Crystal, Symmetry, System, Method, Remark, Result
wurtzite GaN, P63mc, "Ge on N's site, net spin 3 μB at charge +2 and 2 μB at charge +1, in a metastable form at charge +1", DD-r²SCAN, "the carrier changes its orbital on the way; from an extrapolated curve; such barriers missed their lab check, and real ones can be far lower", "classical e⁻ capture barrier (CCD curve crossing, q_initial = +2) 1.61 eV"
alpha-quartz SiO2, P3221, "Ir on Si's site, net spin 1 μB at charge -2 and 2 μB at charge -3, in a metastable form at charge -2", r2SCAN, "the spin is unsure; a lower electronic state was found; an unsure charge correction; such barriers missed their lab check, and real ones can be far lower", "classical e⁻ capture barrier (CCD curve crossing, q_initial = -2) 0.09 eV; Marcus barrier for electron capture in charge state -2 0.06 eV"
sapphire (alumina), -, "point defect Co_i, total spin moment of 1 μB in the 0 charge state and 0 μB in the -1 charge state", DD-r²SCAN, "one charge is never the lowest (negative U); a lower electronic state was found; one vibration describes it poorly; such barriers missed their lab check, and real ones can be far lower", "classical e⁻ capture barrier (CCD curve crossing, q_initial = 0) 0.72 eV; Marcus barrier for electron capture in charge state 0 0.12 eV"
4H-silicon carbide, P6_3mc, "point defect Mn_Si, hexagonal Si site, spin moment 4 μB in charge state -1 and 5 μB in charge state -2", r2SCAN, "such barriers missed their lab check, and real ones can be far lower", "classical e⁻ capture barrier (CCD curve crossing, q_initial = -1) 0.07 eV; Marcus barrier for electron capture in charge state -1 0.08 eV; Marcus hole-capture barrier, q = -2 2.09 eV"
disilicon dinitride oxide, Cmc2_1, "point defect Sn_Si, total spin moment of 0 μB in the 0 charge state and 1 μB in the -1 charge state", r2SCAN, "one charge is never the lowest (negative U); such barriers missed their lab check, and real ones can be far lower", "classical e⁻ capture barrier (CCD curve crossing, q_initial = 0) 0.01 eV; Marcus barrier for electron capture in charge state 0 0.01 eV; E_b,p (classical, CC diagram, q = -1 before capture) 1.99 eV; Marcus hole-capture barrier, q = -1 1.16 eV"
β-Si3N4, P63/m, "C on Si's site next to interstitial H, net spin 0 μB at charge -1 and 1 μB at charge -2", r2SCAN, "it has rearranged away from the named sites; one charge is never the lowest (negative U); one vibration describes it poorly; from an extrapolated curve; such barriers missed their lab check, and real ones can be far lower", "classical e⁻ capture barrier (CCD curve crossing, q_initial = -1) 0.37 eV; Marcus barrier for electron capture in charge state -1 0.16 eV; Marcus hole-capture barrier, q = -2 0.54 eV"
zinc-blende InP, F-43m, "Ir on In's site, net spin 0 μB at charge +2 and 1 μB at charge +1", r2SCAN, "from an extrapolated curve; such barriers missed their lab check, and real ones can be far lower", "classical e⁻ capture barrier (CCD curve crossing, q_initial = +2) 0.74 eV"
IGZO, P2/m, "V_Zn–V_O center, cations ordered, O site, first shell of 2 Ga + 2 Zn with mean distance 1.99 Å, m_tot = 0 μB at q = +2 and 1 μB at q = +1, metastable (not lowest-energy) state at q = +1", DD-r²SCAN, "one charge is never the lowest (negative U); such barriers missed their lab check, and real ones can be far lower", "E_b,p (classical, CC diagram, q = +1 before capture) 0.79 eV"